With PBEsol, we obtain for a substitutional silver impurity (Ag$_{Bi}$) in Bi-I (1 in 32) (remark: doubtful) a substitution energy E$_{sub}$ of 1.0 eV.
With PBEsol, we obtain for a neutral Ag-on-In antisite in Ag9In2Ga (P4/mmm) (24-atom cell) a density of states N(E) averaged over approximately E$_F$ ± 0.4 eV of 0.307 states/eV per atom.
With PBEsol+SOC, we obtain for a (010) film of CaPtGa2 (about 10 Å thick, with Eu for the outermost Ca) a net magnetization of 0.9 μB/atom.
With r²SCAN, we obtain for a (001)-oriented orthorhombic Zr$_2$CrN$_3$ surface (#71) (9.3 Å film) a density of states N(E) averaged over approximately E$_F$ ± 0.2 eV of 0.283 states/eV per atom, a DOS spin polarization near E$_F$ of 25.11 % and a maximum spin magnetic moment on a single atom of 2.577 Bohr magnetons.
With PET-OMat-S (machine-learned potential), we obtain for a (11-20)-oriented rhombohedral CaHgBr$_2$ surface (#166) (6.2 Å film) a surface energy per unit area of 0.2 J/m^2.
With PBEsol, we obtain for a neutral silicon-on-manganese antisite (Si$_{Mn}$) (next to 8 Mn and 4 Si) in tetragonal Mn$_6$GeSi (#123) (32-atom cell, from the pure elements) an E$_f$ of -0.7 eV.
With r²SCAN, we obtain for a (001)-oriented monoclinic CsTeSe$_3$ surface (#14) (19.6 Å film) a surface energy per unit area of 0.2 J/m^2.
Calculations on tetragonal La$_2$Ta$_4$SiGe$_3$C$_2$ (#107) with optB86b-vdW yield a density of states N(E) averaged over approximately E$_F$ ± 0.4 eV of 0.546 states/eV per atom.
Calculations on a (110)-oriented cubic VMo surface (#221) (10.7 Å film) with LDA (VWN) (remark: doubtful: it includes the strain energy of another functional's geometry) yield a surface energy per unit area of 3.1 J/m^2.
With r²SCAN, we obtain for a silicon atom occupying a vanadium lattice site (Si$_{V}$) (12-fold site) in tetragonal V$_5$Se$_4$ (#87) (10% Si) a lattice constant a of 9.579 Å, a lattice constant c of 3.395 Å, a ⟨d⟩ from the doped site to its 12 NNs of 2.569 Å and a relative variation of the volume per atom of 8.628 %.
Calculations on a phosphorus atom occupying a selenium lattice site (P$_{Se}$) (site 1 of 2) in a sheet of ZrSe$_2$I$_2$ (1 in 12) with HSEsol yield an IP of 5.9 eV.
With HSE06, we obtain for a neutral titanium vacancy defect (Vac$_{Ti}$) (site 2 of 2) in monoclinic Ti$_6$C$_2$NO$_3$ (#12) (36-atom cell, from the pure elements) (remark: doubtful: it includes the strain energy of another functional's geometry) an E$_f$ of 2.3 eV.
Calculations on LaPt4CuGa2 (R-3m) with r2SCAN+SOC yield a density of states N(E) averaged over approximately E$_F$ ± 0.2 eV of 0.395 states/eV per atom.
With LDA, we obtain for an isolated sheet of GeTiTe$_3$ (remark: doubtful) a workfunction of 4.8 eV.
Calculations on a (100)-oriented tetragonal Rb$_3$NiO$_2$ surface (#136) (6.2 Å film) with PBEsol (remark: doubtful) yield a net magnetization of 0.2 μB/atom.
Calculations on a zinc atom occupying a germanium lattice site (Zn$_{Ge}$) in cubic Ca$_3$Ru$_4$Ge$_4$ (#217) (1 in 12) with r2SCAN+SOC (remark: doubtful: it includes the strain energy of another functional's geometry) yield a substitution energy E$_{sub}$ of 1.6 eV.
Calculations on a neutral aluminum-on-gallium antisite (Al$_{Ga}$) in rhombohedral CaPd$_4$Ga$_2$Al (#166) (32-atom cell, from the pure elements) with SevenNet-0 (machine-learned potential) yield an E$_f$ of -0.1 eV.
With r²SCAN, we obtain for a (110)-oriented monoclinic In$_3$Se$_2$S$_2$ surface (#12) (7.4 Å film) a workfunction of 5.0 eV.
With r²SCAN, we obtain for a (001)-oriented orthorhombic LaSc$_2$Ga$_4$ surface (#71) (8.8 Å film) a density of states N(E) averaged over approximately E$_F$ ± 0.2 eV of 0.458 states/eV per atom.
With HSE12, we obtain for a (110)-oriented tetragonal Ni$_4$ZnAl$_3$ surface (#123) (6.1 Å film) (remark: doubtful: it includes the strain energy of another functional's geometry) a surface energy per unit area of 1.7 J/m^2.
Calculations on SnSi3S6 (R3) with GW (G0W0@HSE06) yield a theoretical bandgap of 1.7 eV.
Calculations on Ni2Cu3Al3 (P-62m) with EAM (force field) yield a G$_{VRH}$ of 16.98 GPa, an isotropic Young's modulus in the Voigt–Reuss–Hill (VRH) scheme of 47.89 GPa, a C$_{11}$ of 99.30 GPa, a C$_{12}$ of 88.04 GPa, a C$_{13}$ of 73.51 GPa and a C$_{33}$ of 133.2 GPa.
Calculations on Sc4CS3 (Cmmm) with HSE06 yield a density of states N(E) averaged over approximately E$_F$ ± 0.4 eV of 0.247 states/eV per atom, a G$_{VRH}$ of 84.21 GPa, an isotropic Young's modulus in the Voigt–Reuss–Hill (VRH) scheme of 203.6 GPa, a maximum zone-centre phonon frequency ω$_{max}$ of the modelled cell of 484.4 cm-1, a VRH Poisson's ratio of 0.209 and a longitudinal wave velocity of the polycrystalline aggregate of 7.917 km s⁻¹.
With PBEsol, we obtain for TiTaNbRu3 (P4mm) a V/N of 15 A^3/atom.
With r²SCAN, we obtain for a zinc atom occupying a palladium lattice site (Zn$_{Pd}$) in tetragonal Pd$_2$AuCu$_3$ (#123) (1 in 8) a lattice constant a of 3.056 Å, a lattice constant c of 8.711 Å, a ⟨d⟩ from the doped site to its 14 NNs of 2.742 Å and a relative variation of the volume per atom of -0.460 %.
Calculations on the (110) surface of CuIn2Sn2 (C2/c) (11.2 Å film) with vdW-DF3-opt2 (remark: doubtful) yield a density of states N(E) averaged over approximately E$_F$ ± 0.2 eV of 0.417 states/eV per atom.
Calculations on the (110) surface of BaAg2Sb2 (P4/nmm) (4.8 Å film) with optB88-vdW (remark: doubtful: it includes the strain energy of another functional's geometry) yield a surface energy per unit area of 0.6 J/m^2.
With optB88-vdW, we obtain for a zirconium atom occupying a hafnium lattice site (Zr$_{Hf}$) in hexagonal HfTiAsP (#187) (1 in 8) (remark: doubtful: it includes the strain energy of another functional's geometry) a substitution energy E$_{sub}$ of -0.3 eV.
With PBEsol, we obtain for a (100) film of Pd2ZnIn2 (about 10 Å thick (on the ordered crystal's own axes), with Sn for the outermost In) a density of states N(E) averaged over approximately E$_F$ ± 0.2 eV of 0.338 states/eV per atom.
With HSE06, we obtain for orthorhombic Rh$_6$CuAl$_5$ (#65) a density of states N(E) averaged over approximately E$_F$ ± 0.4 eV of 0.188 states/eV per atom.
Calculations on the (100) surface of EuGa4 (I4/mmm) (8.6 Å film) with r²SCAN yield a surface energy per unit area of 0.8 J/m^2.
With r²SCAN, we obtain for a neutral tantalum-on-iridium antisite (Ta$_{Ir}$) in cubic TaIrCu$_4$ (#216) (24-atom cell) a density of states N(E) averaged over approximately E$_F$ ± 0.4 eV of 0.606 states/eV per atom.